Computed values

[r2SCAN+rVV10] HfO2 in the orthorhombic Pbcn structure with 12.5% Ti substitution on the cation sublattice, zero external stress, random alloy modelled by one Hf28Ti4O64 SQS (remark: not checked against measurements): shortest pseudocubic lattice parameter = 4.861 angstrom, intermediate pseudocubic lattice constant = 5.161 angstrom, max(a_pc, b_pc, c_pc) = 5.679 angstrom
[r2SCAN+rVV10] polar orthorhombic (Pca21) ZrO2 with Sc on 6.25% of the cation sites and compensating vacancies on 1.56% of the O sites, clamped to the polar phase's (001) plane at -2% biaxial strain, in its own lowest orientation, one quasi-random Zr30Sc2O63 cell (remark: not checked against measurements): shortest pseudocubic lattice parameter = 4.959 angstrom, intermediate pseudocubic lattice constant = 5.155 angstrom, max(a_pc, b_pc, c_pc) = 5.285 angstrom
[r2SCAN+rVV10] HfO2:N in the monoclinic P21/c phase, N on 3.12% of the anion sublattice, compensating V_O on 1.56% of sites, relaxed lattice, Hf32O61N2 simulation cell (remark: not checked against measurements): shortest pseudocubic lattice parameter = 5.103 angstrom, intermediate pseudocubic lattice constant = 5.177 angstrom, max(a_pc, b_pc, c_pc) = 5.273 angstrom
[r2SCAN+rVV10] tetragonal (P42/nmc) ZrO2 with La on 3.12% of the cation sites, Ga on 3.12% of the cation sites and compensating vacancies on 1.56% of the O sites, stress-free, one quasi-random Zr30LaGaO63 cell (remark: not checked against measurements): shortest pseudocubic lattice parameter = 5.098 angstrom, intermediate pseudocubic lattice constant = 5.102 angstrom, max(a_pc, b_pc, c_pc) = 5.194 angstrom
[r2SCAN] monoclinic (P21/c) ZrO2 with Mg on 3.12% of the cation sites and W on 3.12% of the cation sites, stress-free, one quasi-random Zr30MgWO64 cell (remark: not checked against measurements): shortest pseudocubic lattice parameter = 5.144 angstrom, intermediate pseudocubic lattice constant = 5.210 angstrom, max(a_pc, b_pc, c_pc) = 5.325 angstrom
[PBEsol] polar orthorhombic (Pca21) ZrO2 with Ba on 3.12% of the cation sites and compensating vacancies on 1.56% of the O sites, Zr31BaO63 SQS supercell, one configuration, matched to the polar phase's (111) plane at +1% biaxial strain, own lowest-energy orientation (remark: not checked against measurements): shortest pseudocubic lattice parameter = 5.073 angstrom, intermediate pseudocubic lattice constant = 5.111 angstrom, max(a_pc, b_pc, c_pc) = 5.298 angstrom
[LDA] monoclinic (P21/c) Hf0.5Zr0.5O2 with Al on 6.25% of the cation sites, Si on 3.12% of the cation sites and compensating vacancies on 1.56% of the O sites, stress-free, one quasi-random Zr15Hf14Al2SiO63 cell (remark: not checked against measurements): shortest pseudocubic lattice parameter = 5.060 angstrom, intermediate pseudocubic lattice constant = 5.104 angstrom, max(a_pc, b_pc, c_pc) = 5.242 angstrom
[r2SCAN+rVV10] Pbcn-phase HfO2 with Al substituting 6.25% of the cations, compensated by O vacancies at 1.56% of O sites, Hf30Al2O63 SQS supercell, one configuration, matched to the polar phase's (111) plane at +2% biaxial strain, own lowest-energy orientation (remark: not checked against measurements): shortest pseudocubic lattice parameter = 4.979 angstrom, intermediate pseudocubic lattice constant = 5.145 angstrom, max(a_pc, b_pc, c_pc) = 5.520 angstrom
[LDA] monoclinic ZrO2, space group P21/c, epitaxially strained to the (111) plane of the polar phase at -1% biaxial strain, in its own lowest-energy orientation (remark: not checked against measurements; the monoclinic phase is strongly distorted): shortest pseudocubic lattice parameter = 5.029 angstrom, intermediate pseudocubic lattice constant = 5.135 angstrom, max(a_pc, b_pc, c_pc) = 5.314 angstrom
[r2SCAN] tetragonal (P42/nmc) HfO2 with Y on 6.25% of the cation sites and compensating vacancies on 1.56% of the O sites, clamped to the polar phase's (001) plane at +2% biaxial strain, in its own lowest orientation, one quasi-random Hf30Y2O63 cell (remark: not checked against measurements; the tetragonal cell is distorted, and is tetragonal only on average): shortest pseudocubic lattice parameter = 5.092 angstrom, intermediate pseudocubic lattice constant = 5.147 angstrom, max(a_pc, b_pc, c_pc) = 5.366 angstrom
[LDA] antipolar Pbca phase of Hf0.5Zr0.5O2 with Er substituted on 6.25% of the cation sites and 1.56% of the O sites vacant for charge compensation, zero external stress, random alloy modelled by one Hf15Zr15Er2O63 SQS (remark: not checked against measurements): shortest pseudocubic lattice parameter = 4.982 angstrom, intermediate pseudocubic lattice constant = 5.042 angstrom, max(a_pc, b_pc, c_pc) = 5.203 angstrom
[PBEsol] Sc-substituted m-phase Hf0.5Zr0.5O2 (P21/c) with a Sc cation fraction of 6.25% and a compensating O-vacancy fraction of 1.56%, Hf15Zr15Sc2O63 SQS supercell, one configuration, matched to the polar phase's (001) plane at -2% biaxial strain, own lowest-energy orientation (remark: not checked against measurements): shortest pseudocubic lattice parameter = 4.933 angstrom, intermediate pseudocubic lattice constant = 5.128 angstrom, max(a_pc, b_pc, c_pc) = 5.364 angstrom
[r2SCAN] antipolar Pbca phase of ZrO2 with Ca substituted on 3.12% of the cation sites and 1.56% of the O sites vacant for charge compensation, Zr31CaO63 SQS supercell, one configuration, matched to the polar phase's (001) plane at -3% biaxial strain, own lowest-energy orientation (remark: not checked against measurements): shortest pseudocubic lattice parameter = 4.924 angstrom, intermediate pseudocubic lattice constant = 5.129 angstrom, max(a_pc, b_pc, c_pc) = 5.325 angstrom
[LDA] tetragonal P42/nmc Hf0.5Zr0.5O2 with Ba substituting 6.25% of the cation sites and charge-compensating vacancies on 3.12% of the O sites, Hf15Zr15Ba2O62 SQS supercell, one configuration, matched to the polar phase's (111) plane at -2% biaxial strain, own lowest-energy orientation (remark: not checked against measurements; the tetragonal cell is distorted, and is tetragonal only on average): shortest pseudocubic lattice parameter = 5.056 angstrom, intermediate pseudocubic lattice constant = 5.067 angstrom, max(a_pc, b_pc, c_pc) = 5.153 angstrom
[r2SCAN] monoclinic (P21/c) ZrO2 with Al on 6.25% of the cation sites and compensating vacancies on 1.56% of the O sites, clamped to the polar phase's (001) plane at +1% biaxial strain, in its own lowest orientation, one quasi-random Zr30Al2O63 cell (remark: not checked against measurements): shortest pseudocubic lattice parameter = 5.105 angstrom, intermediate pseudocubic lattice constant = 5.186 angstrom, max(a_pc, b_pc, c_pc) = 5.329 angstrom
[LDA] monoclinic (P21/c) Hf0.5Zr0.5O2 with Ga on 6.25% of the cation sites and F on 3.12% of the anion sites, stress-free, one quasi-random Hf15Zr15Ga2O62F2 cell (remark: not checked against measurements): shortest pseudocubic lattice parameter = 5.067 angstrom, intermediate pseudocubic lattice constant = 5.132 angstrom, max(a_pc, b_pc, c_pc) = 5.247 angstrom